compound	system	theory	remark	result
ionization equilibrium C$_4$H$_7$NO$_4$ ⇌ H⁺ + C$_4$H$_6$NO$_4$⁻ (aqueous)	ligand, in any protonation state: iminodiacetate	ωB97M-V/C-PCM//B3LYP-D4 with no outer waters and a literature proton hydration energy	the same calculation in ωB97M-V/SMD missed its lab check	pKa at 25 °C 3.1
aqueous-phase conversion of [Cu(C$_2$H$_3$N$_3$)(H$_2$O)$_2$]⁺ to [Cu(C$_2$H$_3$N$_3$)(OH)] with release of H$_2$O and H⁺	ligand, in any protonation state: 1,2,4-triazole	PBE0-D3(BJ)/SMD//B3LYP-D4 with no outer waters and a literature proton hydration energy	the same calculation in ωB97M-V/SMD missed its lab check; the method's mean absolute error on like measurements is 4.1 log units	pKa at 25 °C 7.7
the aqueous equilibrium [CuF2(H2O)4] ⇌ [CuF2(OH)(H2O)]⁻ + 2 H2O + H⁺	-	ωB97M-V/SMD//B3LYP-D4 with no outer waters and a literature proton hydration energy	this method missed its lab check; the method's mean absolute error on like measurements is 4.1 log units	pKa at 25 °C 8.4; standard Gibbs energy of reaction at 25 °C 47.8 kJ/mol
addition of H$_2$O to [GeCl$_3$(OH)$_2$]⁻ with loss of H⁺ to form [GeCl$_3$(OH)$_3$]²⁻ in aqueous media	-	ωB97M-V/SMD//B3LYP-D4 with 12 explicit outer waters plus a DLPNO-CCSD(T) correction found without them	the same calculation in ωB97M-V/SMD missed its lab check; the method's mean absolute error on like measurements is 1.9 log units	pKa at 25 °C 9.6